Calculated properties

crystal  space group  system  theory  remark  result
ordered Ba0.5Sr0.5SnSe2  P2/m  V_Sn center, Wyckoff 1f, x = 0, y = 0.5, z = 0.5  r2SCAN+rVV10 with HSE06 band edges  further charges may be stable; By its imaginary polar vibration the perfect crystal would distort at 0 K, and these numbers are for the undistorted form  (-/2-) double acceptor level above the valence band 0.12 eV; (-/2-) double acceptor level below the conduction band 1.43 eV
Sn5Se6  C2/m  (131) facet, Sn5Se6 termination above Sn5Se6  r2SCAN+rVV10  -  electron work function 4.70 eV